| Compound | Symmetry | Functional | Remark | ΔH_mix relative to Ba2Y2O5 (C2/m) and Sr2Y2O5 (C2/m) [meV atom⁻¹] |
|---|---|---|---|---|
| monoclinic BaSrY2O5 | Cm, No. 8 | DFT (LDA) | doubtful: it includes the strain energy of another functional's geometry | 8.709 |